## tetragonal NbMoRu<sub>6</sub> [P4/mmm], under biaxial strain of +3% in the (001) plane
GGA-PBE results
density of states within about 0.2 eV of the Fermi level: 1.099 states/eV per atom
energy relative to the unstrained cell: 28.05 meV/atom
mean in-plane stress, positive in tension: 10.05 GPa

## cubic HfO2 [Fm-3m]
GW (G0W0 from LDA) results
calculated smallest direct gap: 5.618 eV
experiment: HfO2 (phase not stated): smallest direct gap 5.9 eV

## α-ferrous sulphate, AFM, alternating (110) planes
GGA-PBE results
density: 3.480 g/cm³
mean distance to the nearest neighbour: 1.581 Å
experiment: FeSO4 (α, CrVO4 type, Cmcm): density 3.65 g/cm³ (powder, X-ray density)

## tetragonal PbHg<sub>3</sub>SeTe<sub>3</sub> [P4/mmm]
MACE-MPA-0 (machine-learned potential) results
bulk modulus: 37 GPa

## vacancy-ordered double perovskite Cs2TeCl6 [Fm-3m]
GGA-PBEsol results
mean electron effective mass: 0.62 m_e

## Ti3SnO8 [Immm]
MACE-MPA-0 (machine-learned potential) results
formation energy: -2.82 eV/atom

## monoclinic LiPS<sub>3</sub> [C2/m], ε = +2% along [010], all other strain components zero
GGA-PBE results
mean distance to the nearest neighbour: 2.151 Å
shortest distance from P to its first shell of neighbours: 1.997 Å
longest distance from P to its first shell of neighbours: 2.157 Å

## SiGe [R-3m]
PBE0@PBE results
calculated smallest direct gap: 2.073 eV